Computed values

Pd3ScMg2 in P4/mmm | PBEsol | energy of formation -0.78 eV per atom
In2Al2N3As in Pm, -1% biaxial strain in the (001) plane | HSE06 | density of states within about 0.2 eV of the Fermi level 0.086 states/eV per atom | energy relative to the unstrained cell 2.042 meV/atom | mean in-plane stress, positive in tension -2.206 GPa
B3N2P in I-4m2, -2.4% uniaxial strain along [110], other dimensions held | r2SCANh | computed band gap 1.77 eV
Cs2PbF6 in P-3m1, at 4.5 GPa | PBEsol (remark: without LO-TO splitting) | top optical phonon 507 cm⁻¹
Cd2SbAsS4Br2 in Cm | HSE06 | computed band gap 1.91 eV
AlGaAs2 in P3m1, +1.5% biaxial strain in (0001), no Poisson relaxation | PBEsol | computed smallest direct gap 0.518 eV
ZnPbRb2F6 in Fm-3m | PBEsol (remark: without LO-TO splitting) | top optical phonon 475 cm⁻¹
Sr2SH2 in I4/mmm | N12 | lowest optical phonon at the zone centre (negative if imaginary) 94.82 cm⁻¹